| Formula | Case | Theory | Result |
|---|---|---|---|
| gaseous Mo(OEt)4 | - | PBE0-D3(BJ) | dipole moment 1.83 D; HOMO energy -5.10 eV; computed HOMO-LUMO gap 4.07 eV; zero-point energy 737.0 kJ/mol; standard entropy at 298 K 605 J/(mol K); harmonic wavenumber of the strongest infrared band 1089 cm-1 |
| gaseous MgCl(NCO) | - | PBE0-D3(BJ) | dipole moment 1.35 D; HOMO energy -8.33 eV; computed HOMO-LUMO gap 6.59 eV; zero-point energy 38.9 kJ/mol; standard entropy at 298 K 312 J/(mol K); harmonic wavenumber of the strongest infrared band 2364 cm-1 |
| gaseous SbCl3(NMe3) | - | PBE0-D3(BJ) | dipole moment 6.43 D; HOMO energy -7.34 eV; computed HOMO-LUMO gap 5.80 eV; zero-point energy 331.3 kJ/mol; standard entropy at 298 K 469 J/(mol K); harmonic wavenumber of the strongest infrared band 3006 cm-1 |
| gaseous FeH2(CO)2 | name: dicarbonyldihydridoiron | ωB97M-V without VV10//ωB97X-D3(BJ) | dipole moment 0.00 D |
| isolated neutral Zr–La diatomic system | lowest-energy state found, μ > 0 for La(δ+) polarity | scalar-relativistic r²SCAN | dipole moment (0.35 Å apart) 0.03 D; dipole moment (0.4 Å apart) -3.78 D; dipole moment (0.45 Å apart) -3.00 D; dipole moment (0.5 Å apart) -2.23 D; dipole moment (0.6 Å apart) -1.18 D; dipole moment (0.7 Å apart) -1.72 D |
| gaseous BBr2Cl | - | ωB97X-D3(BJ) | dipole moment 0.04 D |
| gaseous MoO2Cl(OEt) | name: chloro(ethoxo)dioxomolybdenum | ωB97M-V without VV10//ωB97X-D3(BJ) | dipole moment 3.81 D |
| isolated neutral Y–I diatomic system | lowest-energy state found, μ > 0 for I(δ+) polarity | scalar-relativistic r²SCAN | dipole moment (0.8 Å apart) -2.39 D; dipole moment (0.9 Å apart) -2.37 D; dipole moment (1 Å apart) -2.27 D; dipole moment (1.1 Å apart) -1.91 D; dipole moment (1.2 Å apart) 0.55 D; dipole moment (1.3 Å apart) 1.80 D |
| isolated neutral Li–Se diatomic system | lowest-energy state found, μ > 0 for Se(δ+) polarity | scalar-relativistic r²SCAN | dipole moment (0.1 Å apart) 2.04 D; dipole moment (0.125 Å apart) 2.59 D; dipole moment (0.15 Å apart) 3.03 D; dipole moment (0.2 Å apart) 3.38 D; dipole moment (0.25 Å apart) 3.56 D; dipole moment (0.3 Å apart) 3.69 D |
| isolated neutral P–Rb diatomic system | lowest-energy state found, μ > 0 for Rb(δ+) polarity | scalar-relativistic r²SCAN | dipole moment (1.8 Å apart) 6.13 D; dipole moment (2 Å apart) 6.70 D; dipole moment (2.2 Å apart) 6.67 D; dipole moment (2.4 Å apart) 7.72 D; dipole moment (2.6 Å apart) 8.66 D |
| gaseous Mo(NtBu)2(NH2) | name: amidobis(tert-butylimido)molybdenum | ωB97M-V without VV10//ωB97X-D3(BJ) | dipole moment 0.80 D |
| an isolated pair of neutral As and Ta atoms | lowest electronic state found, positive if the Ta end is positive | scalar-relativistic r²SCAN | dipole moment (0.35 Å apart) -2.22 D; dipole moment (0.4 Å apart) -1.47 D; dipole moment (0.45 Å apart) -0.65 D; dipole moment (0.5 Å apart) 1.33 D; dipole moment (0.6 Å apart) 5.19 D; dipole moment (0.7 Å apart) 3.86 D |
| isolated neutral Ni–Sn diatomic system | lowest-energy state found, μ > 0 for Sn(δ+) polarity | scalar-relativistic r²SCAN | dipole moment (2.2 Å apart) -0.47 D |
| isolated neutral Mg–Ni diatomic system | lowest-energy state found, μ > 0 for Ni(δ+) polarity | scalar-relativistic r²SCAN | dipole moment (1.6 Å apart) -0.90 D; dipole moment (1.8 Å apart) -0.25 D; dipole moment (2 Å apart) -0.43 D; dipole moment (2.2 Å apart) -0.68 D |
| isolated neutral Al–Xe diatomic system | lowest-energy state found, μ > 0 for Xe(δ+) polarity | scalar-relativistic r²SCAN | dipole moment (0.6 Å apart) 3.06 D; dipole moment (0.7 Å apart) 3.31 D; dipole moment (0.8 Å apart) 4.54 D; dipole moment (0.9 Å apart) 5.00 D; dipole moment (1 Å apart) 5.07 D; dipole moment (1.1 Å apart) 4.96 D |
| gaseous MoO(SiH3)(OH)F2 | - | ωB97X-D3(BJ) | dipole moment 3.43 D |